1. wurtzite aluminium nitride, nearest-neighbor C_N–C_N pair, charge +3, Cs symmetry, local vibrational mode: the only one, mainly a stretch of C-C: RPBE at r2SCAN's lattice harmonic wavenumber 1388 cm-1
2. amorphous SiO2 with 4.1 OH per nm², band of the O-H stretch of OH bonded to Si (2 modes per cell) at the reacting site before the step O-H* + O-Ru(C5H5)* → (O)2Ru* + CpH (earlier: RuCp2 binds at O-H and loses Cp as CpH), 1.5 nm² cell: r2SCAN+rVV10 (remark: such values missed their lab check in r2SCAN+rVV10; one small patch, and a learned potential made the glass) harmonic wavenumber (intensity-weighted mean) 3841 cm-1, anharmonic wavenumber (Morse estimate) 3655 cm-1, harmonic wavenumber with D in place of H 2797 cm-1